Within HISS, the In3Ga2As2Sb3(11-20) surface (space group R3m) (8.8 Å thick film) is found to have a calculated band-gap energy of 1.51 eV.

An Al dopant on a Ga site (Al_Ga) (site 2 of 3) in Ca2Pd3AuGa4 (space group C222) (substituted fraction x = 1/12) was studied in PET-MAD-S 1.6 (machine-learned potential), where its ΔE_sub equals -0.17 eV.